DFT results

As measured, CsBr (Pm-3m) has an ionisation energy of 7.29 eV (photoelectric threshold).
Q: What does r²SCAN+rVV10 give for a (100)-oriented NaCl-type caesium bromide surface?
A: The VBM depth below vacuum is 5.95 eV.

Q: What does r2SCAN meta-GGA give for Ce3ZrO8 (No. 221)?
A: The ΔEf is -3.68 eV atom⁻¹.

Q: What does r2SCAN meta-GGA give for a (10-12)-oriented BaCuSb surface (No. 194)?
A: The workfunction is 3.03 eV.

Task: estimate the r²SCANh result for Ba6SrCuSn8O24 (No. 25).
Answer: net spin moment 0.00 μ_B/atom

Q: What does r2SCAN meta-GGA give for Li13Zn11N12 (No. 1)?
A: The shear modulus is 86 GPa and the Young's modulus is 208 GPa.

Q: What does r2SCAN meta-GGA give for Fr2Si4O9 (No. 176)?
A: The cell volume per atom is 13.6 Å3/atom.

Q: What does r2SCAN meta-GGA give for Mg3Pd2 (P4/mbm)?
A: The cell volume per atom is 17.5 Å3/atom.

Q: What does r2SCAN meta-GGA give for Sc3Al2N2 (I4/mmm)?
A: The ΔEf is -1.37 eV atom⁻¹.